Calculated properties

## gaseous MoCpMe(CO), name: carbonyl(cyclopentadienyl)(methyl)molybdenum
ωB97X-D3(BJ) results
remark: a ground state's spin is unsure
Hirshfeld spin population on CH₃: 0.08
spin population (Hirshfeld) of coordinated CO: 0.19